| crystal | space group | theory | ΔEf [eV per atom] | expt. |
|---|---|---|---|---|
| CoIr4 | #194 | r2SCAN meta-GGA | 0.0 | - |
| CuSi2O5 | #10 | r2SCAN+U+rVV10 | -2.5 | - |
| HfTaCuGeSi2S | P4/nmm | r2SCAN meta-GGA | -0.7 | - |
| RhPd2Al2Bi | #129 | DFT (PBEsol) | -0.7 | - |
| Sr3ZrSi2O9 | #164 | r2SCAN meta-GGA | -3.2 | - |
| Ba2B2O5 | #14 | r2SCAN meta-GGA | -3.0 | - |
| Ti2Co3Ga | #164 | r2SCAN meta-GGA | -0.5 | - |
| Mg3(AsO4)2 | #212 | HSE06 hybrid DFT | -2.1 | Mg3(AsO4)2 (phase not stated): formation enthalpy -3059.8 kJ/mol (single crystal, 298.15 K) |
| Al2SiO5 | C2/c | r2SCAN meta-GGA | -3.1 | Al2SiO5 (sillimanite, Pnma): formation enthalpy -2587.8 kJ/mol (298 K) |
| Ba2CaTi3O9 | #156 | HSE06 hybrid DFT | -3.2 | - |
| TaMo2N | #129 | r2SCAN meta-GGA | -0.7 | - |
| LiGdAg7Hg16Ga7S32 | #111 | r2SCAN meta-GGA | -0.5 | - |
| Ca4CuB3N6 | #229 | r2SCAN+rVV10 | -1.1 | - |
| Be3Al4O9 | #2 | r2SCAN meta-GGA | -3.1 | - |
| W3S14 | #143 | HSE06+D3 | -0.4 | - |
| Pd16AlBi7 | #107 | r2SCAN meta-GGA | -0.3 | - |
| Ca4PdO5 | I4/m | r2SCAN+rVV10 | -2.7 | - |
| DyY3S6 | #11 | r2SCAN+rVV10 | -2.4 | - |
| K2HgSe | #225 | r2SCANh | -0.9 | - |
| SrN2 | #139 | r2SCAN+rVV10 | -0.7 | - |
| ordered KSb0.5As0.5 | #14 | r2SCAN+rVV10 | -0.6 | - |
| NaCdInBr4 | #62 | r2SCAN meta-GGA | -1.2 | - |
| Ti2Si2AsTe | #129 | r2SCAN meta-GGA | -0.6 | - |
| ZrFeSi | #62 | r2SCAN meta-GGA | -0.7 | - |